Calculated properties

[optB88-vdW//r2SCAN+rVV10] Si(100) (2×1) reconstructed surface with every dimer atom capped by one H, inhibitor layer of acetic acid (bound by AcOH + H* → C2H3O2* + H2), 1.18 nm² periodic slab model (remark: r2SCAN+rVV10 missed its lab check on layers' densities and losses; this layer may not form): saturation coverage (until sites run out or further molecules gain over 0.5 eV less than the first) = 6.8 molecules per nm²
[rev-vdW-DF2//r2SCAN+rVV10] a-Ta2O5 (4.7 OH/nm²), inhibitor layer of (dimethylamino)trimethylsilane (bound by SiMe3(NMe2) + H* → SiC3H9* + C2H7N), 1.27 nm² periodic slab model (remark: r2SCAN+rVV10 missed its lab check on layers' densities and losses; one patch of a glass that a learned potential made; the slab has a lower form): saturation coverage (until sites run out or further molecules gain over 0.9 eV less than the first) = 3.9 molecules per nm²
[RPBE//r2SCAN+rVV10] Mo (110), bare, inhibitor layer of benzoic acid (bound by PhCOOH → C7H5O2* + ½ H2), 1.54 nm² periodic slab model (remark: r2SCAN+rVV10 missed its lab check on layers' densities and losses): saturation coverage (until sites run out or further molecules gain over 2.0 eV less than the first) = 2.0 molecules per nm²
[optB88-vdW//r2SCAN+rVV10] amorphous Al2O3 with 7.2 OH per nm², inhibitor layer of methoxytrimethylsilane (bound by SiMe3(OMe) + H* → SiC3H9* + CH4O), 1.11 nm² cell (remark: r2SCAN+rVV10 missed its lab check on layers' densities and losses; one patch of a glass that a learned potential made; sensitive to the site; the slab has a lower form; this layer may not form): saturation coverage (until sites run out or further molecules gain over 0.5 eV less than the first) = 2.7 molecules per nm²
[optB88-vdW//r2SCAN+rVV10] Ru (0001), bare, inhibitor layer of methanethiol (bound by MeSH → CH3S* + ½ H2), 1.57 nm² periodic slab model (remark: r2SCAN+rVV10 missed its lab check on layers' densities and losses): saturation coverage (until sites run out or further molecules gain over 1.8 eV less than the first) = 6.3 molecules per nm²
[optB88-vdW//r2SCAN+rVV10] amorphous HfO2 with 6.7 OH per nm², inhibitor layer of tris(dimethylamino)(methyl)silane (bound by SiMe(NMe2)3 + H* → SiC5H15N2* + C2H7N), 1.19 nm² cell (remark: r2SCAN+rVV10 missed its lab check on layers' densities and losses; one patch of a glass that a learned potential made; this layer may not form): saturation coverage (until sites run out or further molecules gain over 0.5 eV less than the first) = 1.7 molecules per nm²
[r2SCAN+rVV10] methylated amorphous SiO2 (a model of SiOCH), with 2.8 Si-CH3 and 1.4 OH per nm², inhibitor layer of (dimethylamino)dimethyl(3,3,3-trifluoropropyl)silane (bound by SiMe2(C2H4CF3)(NMe2) + H* → SiC5H10F3* + C2H7N), 1.45 nm² cell (remark: this method missed its lab check on layers' densities and losses; another form might fill its gaps; one patch of a glass that a learned potential made; the slab may have a lower form): saturation coverage (until sites run out or further molecules gain over 0.5 eV less than the first) = 0.7 molecules per nm²
[r2SCAN+rVV10] disordered RuO2 layer on Ru(0001), with 3.8 OH per nm² (a model of ruthenium's native oxide), inhibitor layer of (dimethylamino)trimethylsilane (bound by SiMe3(NMe2) + H* → SiC3H9* + C2H7N), 1.57 nm² periodic slab model (remark: this method missed its lab check on layers' densities and losses; one patch of a glass that a learned potential made): saturation coverage (until sites run out or further molecules gain over 0.7 eV less than the first) = 2.5 molecules per nm²